Relaxed structures from a DFT study of the Zn vacancy at the perfect basal screw dislocation in ZnO (P63mc)

They can include metastable forms and reference structures, such as a clean host or a free molecule. Learned potentials proposed many of the starting structures, and made any amorphous part.

The defect in the dipole's cell (O288Zn287, charge -2), relaxed in r2SCAN:
575
Lattice="16.8602 -15.5683 1.6174 16.7856 15.5684 -1.618 0 0 12.941" pbc="T T T"
O 23.558 7.47 -0.668
Zn 10.478 8.083 -0.665
Zn 23.574 5.479 -0.566
O 12.345 7.458 -0.475
Zn 21.705 8.102 -0.471
O 21.705 10.087 -0.463
Zn 12.345 10.679 -0.488
O 21.69 4.912 -0.381
Zn 12.354 5.489 -0.403
O 17.946 7.495 -0.383
Zn 16.075 8.114 -0.383
O 16.079 10.085 -0.388
Zn 17.943 10.714 -0.377
O 16.089 4.882 -0.307
Zn 17.953 5.52 -0.294
O 17.95 12.687 -0.3
Zn 16.071 13.313 -0.296
O 12.335 2.261 -0.188
Zn 21.683 2.935 -0.213
O 17.952 2.298 -0.131
Zn 16.088 2.91 -0.128
O 16.138 -0.3 0.127
O 21.655 -0.302 0.112
Zn 18.012 0.328 0.123
Zn 12.387 0.301 0.195
Zn 23.506 0.364 0.212
O 3.941 2.285 0.212
Zn 30.083 2.886 0.242
Zn 16.143 -2.273 0.293
O 12.392 -2.918 0.382
Zn 21.766 -2.26 0.364
O 10.543 -0.322 0.414
O 26.294 2.256 0.409
O 23.597 -2.923 0.545
Zn 7.715 2.848 0.46
Zn 23.63 -4.871 0.627
Zn 10.533 -2.289 0.586
O 7.717 4.822 0.584
O 10.533 -5.511 0.685
Zn 26.371 5.433 0.652
O 27.344 -5.52 0.917
O 27.474 -0.404 0.93
Zn 6.786 -4.867 0.976
O 6.781 -2.882 1.013
Zn 27.348 -2.279 1
O 24.514 4.846 1.042
Zn 9.551 5.46 0.998
O 9.547 7.431 0.953
Zn 24.516 8.076 0.952
O 20.751 7.499 1.143
Zn 13.277 8.093 1.147
O 13.285 10.055 1.134
O 29.229 -2.942 1.24
Zn 4.917 -2.277 1.227
O 9.488 2.223 1.25
Zn 24.541 2.836 1.178
O 13.293 4.863 1.214
Zn 20.762 5.519 1.245
O 15.148 7.475 1.234
Zn 18.886 8.116 1.236
O 18.888 10.093 1.238
Zn 15.135 10.715 1.232
Zn 20.76 10.701 1.156
Zn 6.786 0.336 1.292
O 18.89 4.897 1.318
Zn 15.155 5.504 1.312
O 15.149 12.682 1.322
Zn 18.887 13.304 1.32
O 4.941 -0.302 1.437
O 20.758 2.298 1.413
Zn 13.281 2.898 1.431
O 32.977 -0.286 1.505
Zn 1.187 0.334 1.504
Zn 29.12 0.304 1.483
O 15.146 2.282 1.489
Zn 18.906 2.919 1.484
O 18.957 -0.283 1.739
O 24.409 -0.331 1.746
Zn 15.198 0.313 1.744
O 15.193 -13.258 1.769
Zn 18.941 -12.644 1.762
O 13.337 -0.321 1.815
Zn 20.852 0.335 1.791
Zn 4.884 2.912 1.831
O 18.962 -10.672 1.923
Zn 15.204 -10.068 1.935
O 15.203 -2.9 1.912
Zn 18.966 -2.254 1.907
O 29.138 2.277 1.855
O 13.352 -10.697 2.036
Zn 20.827 -10.054 2.003
O 15.213 -8.085 2.004
Zn 18.965 -7.449 2.005
O 18.967 -5.475 1.996
Zn 15.209 -4.877 2.004
O 20.826 -2.874 2
Zn 13.331 -2.294 1.998
Zn 9.552 0.311 2.02
O 20.826 -8.084 2.101
Zn 13.335 -7.488 2.099
O 13.346 -5.505 2.103
Zn 20.841 -4.844 2.076
Zn 24.601 -2.19 2.141
O 6.713 2.237 2.053
Zn 27.225 2.735 2.13
O 24.563 -5.517 2.247
O 9.572 -2.911 2.205
O 27.34 4.833 2.232
Zn 6.772 5.471 2.205
O 9.575 -8.127 2.282
Zn 24.56 -7.482 2.286
Zn 9.589 -4.896 2.304
Zn 26.413 -4.852 2.541
O 7.728 -5.502 2.588
O 26.399 -2.9 2.625
Zn 7.742 -2.272 2.639
O 10.503 4.834 2.616
O 23.557 7.472 2.562
Zn 10.48 8.086 2.57
Zn 23.577 5.477 2.656
Zn 12.331 10.72 2.741
O 3.972 -2.888 2.841
O 23.566 2.288 2.823
Zn 12.354 5.488 2.833
O 12.344 7.455 2.763
Zn 21.707 8.102 2.762
O 16.081 10.086 2.848
O 21.704 10.086 2.772
Zn 30.122 -2.253 2.856
O 7.796 -0.294 2.868
Zn 10.48 2.877 2.868
O 16.09 4.884 2.93
O 21.696 4.895 2.854
Zn 17.957 5.517 2.936
O 17.946 7.493 2.851
Zn 16.077 8.115 2.851
Zn 17.944 10.714 2.857
O 17.949 12.688 2.936
Zn 16.071 13.316 2.942
O 12.335 2.26 3.047
Zn 21.734 2.907 3.027
O 2.134 -0.292 3.118
O 30.172 -0.289 3.058
Zn 3.994 0.333 3.063
Zn 32.012 0.34 3.117
O 17.953 2.3 3.1
Zn 16.09 2.912 3.105
O 18.007 -13.267 3.378
Zn 16.134 -12.643 3.381
O 16.146 -0.3 3.36
O 21.821 -0.251 3.398
Zn 12.385 0.3 3.428
Zn 18.018 0.332 3.351
Zn 23.823 0.351 3.433
O 3.941 2.285 3.446
Zn 30.096 2.921 3.445
Zn 18.023 -10.046 3.539
O 18.016 -2.88 3.526
Zn 16.147 -2.274 3.524
O 16.162 -10.668 3.551
O 21.764 -10.686 3.619
Zn 12.377 -10.1 3.649
O 18.026 -8.071 3.622
Zn 16.153 -7.462 3.618
O 16.159 -5.484 3.62
Zn 18.028 -4.854 3.611
O 12.389 -2.926 3.615
Zn 21.808 -2.212 3.594
O 10.542 -0.325 3.647
O 12.397 -8.103 3.711
Zn 21.776 -7.456 3.713
O 21.779 -5.485 3.689
Zn 12.389 -4.906 3.718
Zn 7.714 2.851 3.696
O 23.646 -2.867 3.796
Zn 10.532 -2.292 3.819
O 26.317 2.634 3.813
O 7.717 4.825 3.819
O 23.624 -8.124 3.906
Zn 10.516 -7.534 3.916
O 10.53 -5.533 3.92
Zn 23.644 -4.827 3.857
Zn 26.375 5.339 3.87
O 27.346 -5.522 4.152
Zn 6.791 -4.881 4.212
O 6.782 -2.893 4.248
Zn 27.319 -2.126 4.209
Zn 9.55 5.468 4.232
O 9.545 7.438 4.189
Zn 24.527 8.045 4.187
O 24.479 4.924 4.305
O 20.752 7.498 4.376
Zn 13.273 8.109 4.377
O 13.277 10.074 4.36
Zn 20.758 10.703 4.388
O 29.193 -2.899 4.461
Zn 4.92 -2.281 4.461
Zn 6.785 0.337 4.526
O 9.487 2.223 4.484
Zn 24.525 2.908 4.452
O 13.293 4.863 4.45
Zn 15.152 5.51 4.545
Zn 20.768 5.515 4.469
O 15.143 7.482 4.468
Zn 18.886 8.114 4.468
O 18.888 10.092 4.473
Zn 15.132 10.721 4.463
O 20.754 2.317 4.646
O 18.891 4.905 4.555
O 15.137 12.689 4.555
Zn 18.886 13.306 4.555
O 4.941 -0.305 4.672
O 27.496 -0.305 4.677
O 32.971 -0.281 4.736
Zn 1.185 0.336 4.737
Zn 29.246 0.36 4.71
O 15.144 2.282 4.72
Zn 13.28 2.899 4.665
Zn 18.899 2.928 4.714
O 15.198 -13.257 4.998
Zn 18.943 -12.642 4.994
O 13.336 -0.323 5.047
O 18.971 -0.279 4.965
Zn 15.196 0.313 4.972
Zn 20.86 0.355 4.983
O 15.204 -2.898 5.142
Zn 18.975 -2.252 5.133
O 29.227 2.331 5.107
Zn 4.884 2.915 5.065
O 18.964 -10.669 5.156
Zn 15.212 -10.056 5.165
Zn 20.829 -10.048 5.235
O 15.218 -8.075 5.238
Zn 18.966 -7.447 5.238
O 18.972 -5.473 5.227
Zn 15.212 -4.875 5.235
O 20.837 -2.87 5.21
Zn 13.331 -2.297 5.229
O 24.613 -0.241 5.196
O 13.356 -10.669 5.272
O 20.829 -8.077 5.331
Zn 13.34 -7.481 5.321
O 13.348 -5.499 5.335
Zn 20.845 -4.841 5.299
Zn 9.551 0.311 5.253
O 6.712 2.237 5.287
O 9.572 -2.916 5.438
Zn 24.592 -2.205 5.407
Zn 27.378 2.956 5.364
Zn 6.772 5.477 5.438
O 9.581 -8.168 5.521
Zn 24.56 -7.467 5.519
O 24.562 -5.5 5.48
Zn 9.586 -4.901 5.532
O 27.362 4.947 5.552
O 7.731 -5.52 5.824
Zn 26.418 -4.836 5.761
O 10.503 4.837 5.849
O 23.555 7.496 5.817
Zn 10.478 8.099 5.802
O 26.397 -2.888 5.85
Zn 7.742 -2.271 5.87
Zn 23.562 5.509 5.918
Zn 26.393 0.407 6.047
O 12.341 7.465 5.994
Zn 21.697 8.11 5.995
O 21.703 10.093 6.006
Zn 12.335 10.723 5.975
O 3.97 -2.886 6.076
Zn 30.11 -2.231 6.07
O 7.795 -0.294 6.1
O 23.518 2.302 6.08
Zn 10.48 2.88 6.102
O 21.687 4.92 6.105
Zn 12.352 5.497 6.065
O 17.944 7.498 6.085
Zn 16.074 8.119 6.084
O 16.077 10.091 6.08
Zn 17.943 10.715 6.089
O 16.087 4.887 6.163
Zn 17.953 5.523 6.168
O 17.945 12.689 6.17
Zn 16.065 13.314 6.175
O 30.212 -0.28 6.342
Zn 3.992 0.333 6.297
O 12.333 2.259 6.279
O 17.948 2.302 6.329
Zn 16.084 2.915 6.336
Zn 21.69 2.942 6.268
O 2.129 -0.29 6.354
Zn 32.046 0.342 6.373
O 18.01 -13.265 6.611
Zn 16.138 -12.64 6.61
O 16.142 -0.299 6.589
O 21.751 -0.276 6.637
Zn 18.013 0.333 6.568
O 18.018 -2.88 6.749
Zn 12.383 0.299 6.658
Zn 23.605 0.38 6.749
O 3.941 2.285 6.679
Zn 30.156 2.933 6.718
O 16.163 -10.665 6.784
Zn 18.026 -10.046 6.772
Zn 18.03 -4.854 6.841
O 12.39 -2.924 6.849
Zn 16.148 -2.273 6.755
Zn 21.769 -2.247 6.835
O 21.764 -10.683 6.852
Zn 12.424 -10.052 6.894
O 18.026 -8.071 6.855
Zn 16.154 -7.457 6.854
Zn 21.773 -7.453 6.946
O 16.16 -5.48 6.854
O 21.772 -5.48 6.923
O 10.54 -0.326 6.879
O 26.314 2.283 6.935
Zn 7.715 2.85 6.928
O 12.41 -8.069 6.95
Zn 12.393 -4.906 6.952
O 23.622 -2.862 7.038
Zn 10.533 -2.293 7.049
O 7.717 4.825 7.05
O 23.622 -8.117 7.137
Zn 10.519 -7.522 7.124
Zn 23.64 -4.831 7.093
Zn 26.361 5.506 7.133
O 10.532 -5.522 7.151
O 27.345 -5.504 7.385
Zn 6.79 -4.877 7.435
O 9.544 7.44 7.419
Zn 24.506 8.104 7.431
O 6.783 -2.889 7.48
Zn 27.337 -2.205 7.454
O 24.523 4.884 7.534
Zn 9.55 5.468 7.465
O 20.747 7.511 7.615
Zn 13.272 8.111 7.61
O 13.276 10.079 7.593
Zn 20.758 10.705 7.625
O 29.197 -2.883 7.699
Zn 4.92 -2.28 7.695
O 27.357 -0.266 7.724
O 9.488 2.223 7.718
Zn 24.543 2.893 7.662
O 13.29 4.865 7.681
Zn 20.749 5.534 7.715
O 15.141 7.485 7.702
Zn 18.879 8.121 7.704
O 18.886 10.098 7.707
Zn 15.134 10.719 7.7
Zn 6.786 0.337 7.76
O 18.881 4.908 7.791
Zn 15.149 5.512 7.778
O 15.136 12.688 7.793
Zn 18.886 13.304 7.789
O 4.942 -0.303 7.906
Zn 29.193 0.333 7.93
O 20.732 2.313 7.883
Zn 13.277 2.9 7.898
Zn 18.878 2.933 7.95
O 32.978 -0.287 7.996
Zn 1.189 0.333 7.981
O 15.142 2.283 7.952
O 15.238 -13.255 8.246
Zn 18.942 -12.644 8.23
O 18.933 -0.287 8.198
Zn 15.19 0.313 8.2
Zn 20.8 0.357 8.23
O 13.33 -0.32 8.279
O 29.18 2.308 8.315
Zn 4.883 2.912 8.299
O 18.962 -10.67 8.392
Zn 15.232 -10.049 8.407
O 15.204 -2.897 8.374
Zn 18.951 -2.259 8.372
O 24.589 -0.25 8.418
O 13.373 -10.659 8.52
Zn 20.828 -10.05 8.469
O 15.221 -8.071 8.476
Zn 18.962 -7.45 8.473
O 18.962 -5.477 8.462
Zn 15.214 -4.873 8.47
Zn 20.835 -4.852 8.54
O 20.813 -2.88 8.453
Zn 13.332 -2.294 8.461
Zn 9.553 0.31 8.488
O 6.713 2.238 8.521
Zn 27.323 2.917 8.529
O 20.826 -8.079 8.562
Zn 13.345 -7.471 8.571
O 13.348 -5.491 8.576
O 24.558 -5.498 8.716
O 9.575 -2.905 8.673
Zn 24.574 -2.219 8.653
O 27.335 4.89 8.741
Zn 6.77 5.467 8.671
O 9.573 -8.075 8.769
Zn 24.557 -7.468 8.753
Zn 9.592 -4.891 8.763
Zn 26.412 -4.841 9.001
O 23.556 7.484 9.046
Zn 10.479 8.088 9.035
O 7.727 -5.479 9.064
O 26.396 -2.881 9.081
Zn 7.742 -2.27 9.104
O 10.502 4.835 9.082
Zn 23.566 5.498 9.141
O 12.343 7.459 9.226
Zn 21.7 8.112 9.234
O 21.704 10.094 9.243
Zn 12.335 10.712 9.217
O 3.972 -2.885 9.311
Zn 30.116 -2.243 9.327
O 7.796 -0.292 9.335
Zn 26.344 0.363 9.308
O 23.513 2.289 9.286
Zn 10.481 2.877 9.336
O 21.69 4.917 9.33
Zn 12.353 5.491 9.299
O 17.943 7.5 9.322
Zn 16.072 8.117 9.321
O 16.079 10.088 9.314
Zn 17.943 10.715 9.327
O 16.082 4.887 9.397
Zn 17.945 5.525 9.407
O 17.948 12.688 9.405
Zn 16.07 13.314 9.412
Zn 3.998 0.333 9.533
O 12.336 2.261 9.516
Zn 21.686 2.94 9.495
O 2.139 -0.293 9.592
O 30.146 -0.283 9.556
Zn 31.998 0.329 9.607
O 17.937 2.303 9.566
Zn 16.073 2.916 9.572
O 16.119 -0.302 9.824
Zn 17.982 0.334 9.804
O 18.021 -13.268 9.853
Zn 16.154 -12.642 9.87
O 21.726 -0.282 9.855
Zn 12.387 0.3 9.897
O 3.944 2.285 9.918
Zn 30.112 2.904 9.945
O 16.167 -10.667 10.029
Zn 18.029 -10.047 10.013
O 18.006 -2.887 9.989
Zn 16.137 -2.275 9.994
Zn 23.576 0.375 9.982
O 21.761 -10.686 10.086
Zn 12.405 -10.067 10.129
O 18.026 -8.072 10.093
Zn 16.154 -7.459 10.096
O 16.154 -5.482 10.093
Zn 18.024 -4.86 10.08
O 12.394 -2.912 10.086
Zn 21.753 -2.254 10.075
O 10.543 -0.321 10.117
O 26.297 2.284 10.119
O 12.399 -8.082 10.187
Zn 21.77 -7.462 10.181
O 21.764 -5.49 10.159
Zn 12.401 -4.889 10.192
Zn 7.715 2.85 10.164
Zn 23.63 -4.843 10.335
O 23.605 -2.875 10.266
Zn 10.533 -2.289 10.287
O 7.716 4.825 10.286
O 23.619 -8.128 10.366
Zn 10.531 -7.478 10.382
O 10.536 -5.493 10.393
Zn 26.364 5.478 10.354
O 27.345 -5.514 10.615
Zn 6.785 -4.859 10.682
O 6.782 -2.876 10.719
Zn 27.33 -2.234 10.725
Zn 9.552 5.462 10.701
O 9.548 7.434 10.655
Zn 24.51 8.09 10.664
O 24.519 4.872 10.753
O 20.748 7.507 10.849
Zn 13.275 8.094 10.845
O 13.283 10.059 10.823
O 29.196 -2.895 10.945
Zn 4.916 -2.276 10.932
O 27.326 -0.288 10.876
Zn 24.532 2.882 10.881
O 13.291 4.864 10.918
Zn 20.752 5.529 10.948
O 15.146 7.478 10.939
Zn 18.881 8.118 10.941
O 18.886 10.095 10.944
Zn 15.135 10.715 10.936
Zn 20.758 10.703 10.863
Zn 6.788 0.337 10.996
O 9.489 2.224 10.954
O 18.882 4.908 11.023
Zn 15.152 5.506 11.019
O 15.146 12.68 11.026
Zn 18.886 13.305 11.024
O 4.944 -0.301 11.144
O 20.727 2.315 11.108
Zn 13.279 2.898 11.137
O 32.976 -0.286 11.21
Zn 1.185 0.333 11.208
Zn 29.148 0.3 11.207
O 15.145 2.284 11.195
Zn 18.872 2.934 11.185
O 18.901 -0.294 11.424
Zn 15.196 0.314 11.449
Zn 20.76 0.357 11.446
O 15.205 -13.264 11.476
Zn 18.947 -12.644 11.473
O 13.334 -0.317 11.521
O 29.156 2.285 11.548
Zn 4.885 2.912 11.538
O 18.963 -10.671 11.632
Zn 15.211 -10.061 11.642
O 15.203 -2.898 11.617
Zn 18.947 -2.263 11.609
O 24.574 -0.267 11.604
O 13.353 -10.683 11.747
Zn 20.829 -10.054 11.707
O 15.215 -8.08 11.712
Zn 18.962 -7.454 11.712
O 18.956 -5.481 11.7
Zn 15.212 -4.875 11.711
O 20.803 -2.894 11.688
Zn 13.332 -2.289 11.704
Zn 9.555 0.312 11.725
O 20.826 -8.084 11.8
Zn 13.34 -7.48 11.808
O 13.347 -5.499 11.812
Zn 20.832 -4.862 11.779
O 6.714 2.238 11.757
Zn 27.295 2.88 11.763
O 24.549 -5.53 11.944
O 9.572 -2.9 11.911
Zn 24.556 -2.231 11.895
Zn 6.771 5.466 11.911
O 9.577 -8.099 11.993
Zn 24.555 -7.495 11.986
Zn 9.587 -4.882 12.008
O 27.327 4.863 11.955
Zn 26.4 -4.879 12.238
O 7.728 -5.49 12.297
O 26.367 -2.93 12.305
Zn 7.741 -2.264 12.344
O 10.503 4.834 12.32
O 3.971 -2.886 12.547
O 23.507 2.288 12.497
Zn 30.121 -2.24 12.576
O 7.797 -0.288 12.574
Zn 26.286 0.311 12.591
Zn 10.481 2.877 12.573
O 2.133 -0.291 12.824
O 30.193 -0.288 12.767
Zn 3.994 0.334 12.768
Zn 32.019 0.338 12.833
O 18.007 -13.267 13.086
Zn 16.133 -12.647 13.096
Zn 18.021 -10.049 13.248
O 18.012 -2.883 13.236
O 16.159 -10.671 13.259
O 21.762 -10.686 13.325
O 18.024 -8.074 13.331
Zn 16.151 -7.464 13.331
O 16.156 -5.486 13.329
Zn 18.026 -4.858 13.32
Zn 12.395 -10.088 13.366
O 12.395 -8.1 13.42
Zn 21.769 -7.47 13.421
O 21.756 -5.501 13.399
Zn 12.396 -4.897 13.427
O 23.621 -8.129 13.61
Zn 10.525 -7.5 13.62
